Crystal  Case  Theory  Remark  Result
bond-breaking step HCOOH* → CHOH* + oxygen adatom on molybdenum (321) with a preadsorbed N(CH3)2 density of 3.6 nm⁻²  surface cell area 1.11 nm²  harmonic transition-state theory on optB88-vdW//rev-vdW-DF2  the same calculation in rev-vdW-DF2 missed its lab check on clean surfaces' barriers  200 °C forward rate constant, log10(k/s⁻¹) 8.4; 300 °C forward rate constant, log10(k/s⁻¹) 9.2; 400 °C forward rate constant, log10(k/s⁻¹) 9.8
reaction H2O2* → 2 OH* on Rh(111) precovered with 2.5 Me-amd per nm²  1.57 nm² cell, Me-amd: N,N'-dimethylacetamidinate  harmonic transition-state theory on r2SCAN+rVV10//rev-vdW-DF2  the same calculation in rev-vdW-DF2 missed its lab check on clean surfaces' barriers; the slab's lower magnetic state isn't used  200 °C forward rate constant, log10(k/s⁻¹) 11.8; 300 °C forward rate constant, log10(k/s⁻¹) 11.9; 400 °C forward rate constant, log10(k/s⁻¹) 11.9; log₁₀(k_−1/s⁻¹), reverse step, per site with θ = 1 for each reacting adsorbate, T = 300 °C -13.5
the reaction SiH3Cl* → SiH2Cl* + H* on Si-terminated NbSi2(10-12) precovered with 5.2 I per nm²  1.53 nm² cell  harmonic transition-state theory on rev-vdW-DF2  this method missed its lab check on clean surfaces' barriers; the saddle has no imaginary mode on a rigid slab; the layer rearranges into a higher form than its reference, and a lower one may exist; getting through the layer probably has a higher barrier  200 °C forward rate constant, log10(k/s⁻¹) 10.5; 300 °C forward rate constant, log10(k/s⁻¹) 10.6; 400 °C forward rate constant, log10(k/s⁻¹) 10.6; log₁₀(k_−1/s⁻¹), reverse step, per site with θ = 1 for each reacting adsorbate, T = 300 °C 7.6; log10 γ (reaction probability per gas-phase collision with the surface, no blocking by the layer, 300 °C) -1.1
reaction ScCp3* → Sc(cyclo[CCHCHCHCH])Cp2* + H* on Al/Sc-terminated Al3Sc(111) precovered with 2.5 (Cp) per nm²  surface cell area 2.03 nm²  harmonic transition-state theory on rev-vdW-DF2  this method missed its lab check on clean surfaces' barriers; the surface itself rearranges; an adsorbed state may be short-lived; only an estimate, as no saddle converged; may be too fast, as any rise to the separated fragments isn't counted  200 °C forward rate constant, log10(k/s⁻¹) 5.7; 300 °C forward rate constant, log10(k/s⁻¹) 7.0; 400 °C forward rate constant, log10(k/s⁻¹) 8.0